Simulation summary

Crystal; Symmetry; System; Theory; Result
hafnium titanium niobium silicide (HfTi2NbSi8); Amm2; -; DFT-PBEsol; longest Hf bond length in the first coordination shell 2.887 angstrom
hafnium tungsten molybdenum nitride (Hf2WMoN4); C2/m; at 4.5 GPa; DFT (r2SCAN); "longest Hf bond length in the first coordination shell 2.251 angstrom; volume change -1.397 %"
hafnium titanium nitride (HfTiN); Pmn21; +3.6% uniaxial strain along [010]; DFT-PBE; "longest Hf bond length in the first coordination shell 2.269 angstrom; average lateral strain -1.318 %"
lead hafnium niobium oxide (Pb3HfNb2O9); Cmmm; +1.2% biaxial strain in the (001) plane; DFT (r2SCAN); "longest Hf bond length in the first coordination shell 2.092 angstrom; out-of-plane strain normal to (001) -0.731 %"
HfO2 (hafnium dioxide); Pbca; +2.4% biaxial strain in the (001) plane; DFT-PBE; "longest Hf bond length in the first coordination shell 2.267 angstrom; out-of-plane strain normal to (001) -1.576 %"
HfZr2NbO8; Pmm2; +1.6% uniaxial strain along [001]; DFT-PBE; "longest Hf bond length in the first coordination shell 2.062 angstrom; average lateral strain -0.156 %"
hafnium tin oxide (HfSn3O8); C2/m; +2.4% biaxial strain in the (001) plane; DFT-PBEsol; "longest Hf bond length in the first coordination shell 2.090 angstrom; out-of-plane strain normal to (001) -3.093 %"
Hf3TiB4; Cmmm; at 12 GPa; DFT-PBEsol; "longest Hf bond length in the first coordination shell 2.388 angstrom; volume change -5.739 %"
hafnium tantalum germanide (HfTa2Ge6); C222; -3% biaxial strain in the (100) plane; DFT (r2SCAN); "longest Hf bond length in the first coordination shell 2.873 angstrom; out-of-plane strain normal to (100) 1.420 %"
hafnium tungsten oxide (HfWO5); Pmn21; +1% biaxial strain in the (100) plane; DFT (r2SCAN); "longest Hf bond length in the first coordination shell 2.116 angstrom; out-of-plane strain normal to (100) -0.628 %"
Hf3Ta2NbC6; C2/m; -1% biaxial strain in the (001) plane; DFT-PBE; "longest Hf bond length in the first coordination shell 2.299 angstrom; out-of-plane strain normal to (001) 0.630 %"
Hf4CN3; Pmmm; +2.4% uniaxial strain along [001]; DFT-PBE; "longest Hf bond length in the first coordination shell 2.330 angstrom; average lateral strain -0.570 %"